CaAg$_5$Mg (I$\bar{4}$m2); PET-OMAD-S (machine-learned potential); formation energy from the elements -0.22 eV atom⁻¹
Pd$_6$Ge$_2$Si (P$\bar{6}$2m); PBEsol; formation energy from the elements -0.66 eV atom⁻¹
Li$_2$GeSeTe (P2$_1$/m); vdW-DF-cx (remark: doubtful: it includes the strain energy of another functional's geometry); formation energy from the elements -0.73 eV atom⁻¹
Ti$_2$Si (I4/mcm); HSE06 (remark: doubtful: it includes the strain energy of another functional's geometry); formation energy from the elements -0.74 eV atom⁻¹
Ir$_6$Zn$_3$ZrAl$_2$ (Immm); PET-OMat-S (machine-learned potential); formation energy from the elements -0.62 eV atom⁻¹
Ge$_2$Nb$_4$GaSiSb$_4$ (I$\bar{4}$2m); HSE06; formation energy from the elements -0.48 eV atom⁻¹
Sr$_2$OsH$_6$ (Fm$\bar{3}$m); LDA; formation energy from the elements -0.74 eV atom⁻¹
HfPdCu (I4mm); r2SCAN+SOC; formation energy from the elements -0.55 eV atom⁻¹
GaAl3N2P2 (P3m1); r²SCAN; formation energy from the elements -0.63 eV atom⁻¹
Ti2NiSi2 (P4/mbm); LDA; formation energy from the elements -0.82 eV atom⁻¹
cubic perovskite AgZnF$_3$; LDA; formation energy from the elements -1.95 eV atom⁻¹
Cs$_2$TiSe$_3$ (Cmcm); HSE06; formation energy from the elements -1.43 eV atom⁻¹
Au2PdInSb (P3m1); PBEsol; formation energy from the elements -0.10 eV atom⁻¹
Cd$_2$Nb$_2$S$_7$ (C2/m); PET-OMat-S (machine-learned potential); formation energy from the elements -0.61 eV atom⁻¹
SrCaZnBiAs (Cmc2$_1$); PBEsol+D3(BJ) (remark: doubtful: it includes the strain energy of another functional's geometry); formation energy from the elements -0.86 eV atom⁻¹
MgWSe4 (P2/c); r²SCAN; formation energy from the elements -0.54 eV atom⁻¹
CaPd$_2$Ga$_3$ (P6/mmm); LDA; formation energy from the elements -0.70 eV atom⁻¹
SbGaPAs (R3m); PBEsol+D3(BJ) (remark: doubtful: it includes the strain energy of another functional's geometry); formation energy from the elements 0.17 eV atom⁻¹
Zr$_2$GaC (R3m); PBEsol; formation energy from the elements -0.78 eV atom⁻¹
BaPbMo$_2$O$_8$ (I$\bar{4}$); r²SCAN; formation energy from the elements -2.36 eV atom⁻¹
Ba$_2$Lu$_2$O$_5$ (Ima2); r²SCAN; formation energy from the elements -3.38 eV atom⁻¹
ScAl$_2$Ga$_2$N$_5$ (R3m); r²SCAN; formation energy from the elements -1.21 eV atom⁻¹
Mg$_2$HgZn$_3$Te$_6$ (P3m1); HSE06; formation energy from the elements -0.69 eV atom⁻¹
SrNb2O6 (C2/m); MACE-MPA-0 (machine-learned potential); formation energy from the elements -2.95 eV atom⁻¹
Cu$_3$Sn$_2$S$_2$ (R$\bar{3}$m); r2SCAN+D3(BJ); formation energy from the elements -0.10 eV atom⁻¹
Ag$_2$HgSnSe$_2$Te$_2$ (Fmm2); vdW-DF3-opt1; formation energy from the elements -0.11 eV atom⁻¹
Sb4O7 (P-1); LDA; formation energy from the elements -1.67 eV atom⁻¹
Ca$_3$AuSn$_2$ (P4/mmm); SevenNet-l3i5 (machine-learned potential); formation energy from the elements -0.69 eV atom⁻¹
BaSiTe$_3$ (C2/m); PBEsol; formation energy from the elements -0.71 eV atom⁻¹
AlPSiSe (P3m1); r2SCAN+D4; formation energy from the elements -0.48 eV atom⁻¹
VRh (Pm-3m); r²SCAN; formation energy from the elements -0.30 eV atom⁻¹
Li2PbGeCl6 (R3); LDA; formation energy from the elements -1.71 eV atom⁻¹